r2SCAN+rVV10 gives La3NTe3 (P21/c, No. 14) a mean Bader charge (La) of 1.79 e, a mean Bader charge (N) of -1.69 e and a mean Bader charge (Te) of -1.22 e.
r2SCAN+rVV10 predicts that HgZnTe2 (Pmn21) has an electrons per atom (filled shells, Te 5p) of 4.9 and a band centre from the valence band top (filled shells, Te 5p) of -2.65 eV.
DFT (r2SCAN) gives K3Ac(BO3)2 (P-3m1, No. 164) an electron density of states mass of 0.52 m_e, an effective density of conduction states at 300 K of 9.5e+18 per cm³, a distance to the next conduction band of 2.37 eV, a hole mass of 2.7 m_e, a hole density of states mass of 3.9 m_e and an effective density of valence states at 300 K of 1.9e+20 per cm³.
DFT (r2SCAN) gives CaIrZnAl (Cmc21) an interband ε2 (3 eV) of 9.2 and an interband ε2 (5 eV) of 4.0.